Simulation summary

Crystal; Case; Theory; Remark; Result
methylated amorphous SiO2 (a model of SiOCH), with 2.8 Si-CH3 and 1.4 OH per nm²; reaction O-H* + PH3 → O-PH2* + H2, 1.45 nm² cell, gas at 10 Pa; transition-state theory on r2SCAN+rVV10; "this method missed its lab check on sticking probabilities; one patch of a glass that a learned potential made; the slab may have a lower form"; "Arrhenius activation energy for reaction from the adsorbed state (250 °C) 2.89 eV; log10 A (s⁻¹), reaction from the adsorbed state, 250 °C 11.2; lg(k/s⁻¹) for the reaction starting from the adsorbed state, 250 °C -16.6; log10 of the reverse rate constant in s⁻¹ at 250 °C -13.5; log10 of the fraction of impinging molecules that react at 250 °C -28.2"
Ru(0001) (clean surface); "reaction Hf(NEtMe)4 → C12H31HfN4* + H* (by C-H scission; Hf(NEtMe)4 = tetrakis(ethylmethylamido)hafnium) at a full inhibitor layer of butanal (bound by butanal → C4H7O* + ½ H2; 3.8 per nm²), surface cell area 1.57 nm², p = 10 Pa"; transition-state theory on optB88-vdW//r2SCAN+rVV10; "not checked against measurements; an unconfirmed saddle; the inhibitors move aside, over an unknown barrier; with estimated vibrations"; "Arrhenius activation energy for reaction from the adsorbed state (250 °C) 1.16 eV; lg(k/s⁻¹) for the reaction starting from the adsorbed state, 250 °C -1.5; log10 of the reverse rate constant in s⁻¹ at 250 °C 9.4; log10 of the fraction of impinging molecules that react at 250 °C -12.9"
amorphous Si3N4 with 4.3 NH2 and 4.3 NH per nm²; "reaction [C5HF6O2]* + Mo(CO)6 → [C5HF6O2]Mo(CO)5* + CO at a full inhibitor layer of hexafluoroacetylacetone (enol) (bound by Hhfac + NH2* → C5HO2F6* + NH3; 1.7 per nm²), 1.16 nm² cell, gas at 10 Pa"; transition-state theory on r2SCAN+rVV10; "not checked against measurements; its edge-sharing tetrahedra may be unusually reactive; one patch of a glass that a learned potential made; the slab has a lower form; with estimated vibrations"; "Arrhenius activation energy for reaction from the adsorbed state (250 °C) 1.62 eV; log10 A (s⁻¹), reaction from the adsorbed state, 250 °C 12.2; lg(k/s⁻¹) for the reaction starting from the adsorbed state, 250 °C -3.4; log10 of the reverse rate constant in s⁻¹ at 250 °C 7.5; log10 of the fraction of impinging molecules that react at 250 °C -15.8"